Calculations on RuNb2Ti2 (R-3m, no. 166) with DFT-LDA yield a calculated band gap of 0.00 eV.
With r²SCAN, we obtain for PbAgAsO4 (P-1, no. 2) a lowest optical phonon at the zone centre (negative if imaginary) of 44.51 cm⁻¹, a mean electronic relative permittivity of 4.450 and a long-wavelength refractive index (mean over directions) of 2.110.
With HSE, we obtain for Ga2CdZr (P4/mmm, no. 123) a density of states within about 0.2 eV of the Fermi level of 0.260 states/eV per atom, a mean Fermi velocity of 8.187 10⁵ m/s, a shear modulus (Hill average) of 55.66 GPa, a Young's modulus (Hill average) of 140.8 GPa, an elastic constant C11 of 168.3 GPa and an elastic constant C12 of 65.51 GPa.
With r2SCAN+rVV10, we obtain for CdZn4Te5 (P3m1) (+1% biaxial strain in the (0001) plane) an energy relative to the unstrained cell of 1.793 meV/atom and a mean in-plane stress, positive in tension of 0.963 GPa.
With N12, we obtain for RhIr (P4/mmm, no. 123) a volume of 13.9 Å³ per atom.
Calculations on Ta2Ti2CN (P3m1) with r²SCAN yield a density of states within about 0.2 eV of the Fermi level of 0.603 states/eV per atom, a Drude plasma energy (mean over directions) of 3.089 eV, a Drude plasma energy (in the basal plane) of 2.875 eV, a Drude plasma energy (along c) of 3.478 eV, a resistivity times mean free path, ρλ (mean over directions) of 13.94 10⁻¹⁶ Ω m² and a resistivity times mean free path, ρλ (in the basal plane) of 15.70 10⁻¹⁶ Ω m².
Calculations on HfTi3Al2 (P-3m1) with HSE (remark: doubtful: it includes the strain energy of another functional's geometry) yield a formation energy of -0.33 eV per atom.
With rVV10, we obtain for AgCaSeCl (R-3m, no. 166) (biaxially strained by +1.5% in the (0001) plane) an energy relative to the unstrained cell of 1.555 meV/atom and a mean in-plane stress, positive in tension of 0.638 GPa.
Calculations on Ca3Sb2S4Te2 (R-3m, no. 166) with SCAN+rVV10 yield a calculated band gap of 1.16 eV.
With vdW-DF2, we obtain for WZrS2Te2 (P3m1, no. 156) a formation energy of -0.69 eV per atom.
With vdW-DF3-opt1, we obtain for Pt (I4/mmm) a density of states within about 0.2 eV of the Fermi level of 1.131 states/eV per atom and a mean Fermi velocity of 6.516 10⁵ m/s.
Calculations on Mg3Cd2S3Se2 (Imm2, no. 44) with GGA-PBEsol yield a hole mass (harmonic mean over directions) of 0.467 m_e, a shear modulus (Hill average) of 16.48 GPa, a Young's modulus (Hill average) of 44.92 GPa, a Poisson's ratio (Hill average) of 0.363 and a longitudinal speed of sound in a polycrystal of 4.548 km/s.
Calculations on NbCu4 (I4/m) with HSE yield a formation energy of 0.18 eV per atom.
With r²SCAN, we obtain for AlInZr2 (Cmmm, no. 65) a density of states within about 0.2 eV of the Fermi level of 0.622 states/eV per atom, a mean Fermi velocity of 4.647 10⁵ m/s, a Drude plasma energy (mean over directions) of 4.895 eV and a resistivity times mean free path, ρλ (mean over directions) of 11.82 10⁻¹⁶ Ω m².
With r2SCAN+D3(BJ), we obtain for Al2InP3 (Pmn2_1, no. 31) a calculated band gap of 1.50 eV.
With r²SCAN, we obtain for InB2NSb2 (Cm) a formation energy of 0.19 eV per atom.